Computed values

| Compound | Symmetry | Functional | Real part of the dielectric function at 633 nm | Imaginary part of the dielectric function at 633 nm |
|---|---|---|---|---|
| Sc3RuRh2Ge3 | Amm2, #38 | DFT (r2SCAN) | 5.3 | 13 |